Compound  System  Method  Remark  Result
amorphous InGaZnO4 of low density (5.53 g/cm³)  O atom (bonded to 2 In and 1 Ga; 2.97 Å from the defect) at interstitial H (charge -1; as a hydroxyl; nearest metals Zn at 2.6 Å, In at 2.8 Å, Ga at 2.9 Å, Ga at 2.9 Å and In at 3.1 Å)  r²SCAN  not checked against measurements; a learned potential made the glass; it may ionize in a larger cell; metals trap two of the electrons, and in HSE06 such forms are almost never as stable as charge +1; without the cell's charged background, about 0.2 eV higher per unit of positive charge; with the core hole its sign may differ  initial-state O 1s core-level binding energy shift relative to the O average in the defect-free film -0.12 eV; initial-state chemical shift of the O 1s XPS binding energy from the same atom's defect-free value -0.08 eV
free pair of neutral oxygen and tellurium atoms  lowest electronic state found, head-on collision, by centre-of-mass energy  scalar-relativistic ωB97M-V  not checked against measurements  closest-approach distance at 1 eV 1.449 Å; closest-approach distance at 3 eV 1.404 Å; closest-approach distance at 10 eV 1.300 Å; closest-approach distance at 30 eV 1.147 Å; closest-approach distance at 100 eV 0.926 Å; closest-approach distance at 300 eV 0.689 Å